DFT results

formula  system  theory  remark  reaction threshold energy from thermochemistry at 0 K [eV]
the gas-phase ion-pair formation e⁻ + Ta(NtBu)H3 → TaH3⁻ + NtBu⁺ (rearranged) + e⁻  -  PBE0-D3(BJ)//ωB97X-D3(BJ)  not checked against measurements  11.46
gas-phase ion-pair formation e⁻ + SiF3(NHMe) → SiF3⁻ + NHMe⁺ (rearranged) + e⁻  -  ωB97M-V//ωB97X-D3(BJ)  not checked against measurements  8.25
SiH$_{2}$ClSiH$_{2}$⁺ (rearranged) + H + 2e⁻ channel in the electron ionization of gas-phase Si$_{2}$H$_{5}$Cl  parent molecule: chlorodisilane  B2GP-PLYP-D3(BJ)//ωB97X-D3(BJ)  not checked against measurements  10.89
gas-phase dissociative ionization e⁻ + EtCpH → C5H5⁺ (SMILES [C]1=CC=CC1) + C2H5 + 2 e⁻  parent molecule: 1-ethylcyclopentadiene  PBE0-D3(BJ)//ωB97X-D3(BJ)  a ground state's spin is unsure  12.81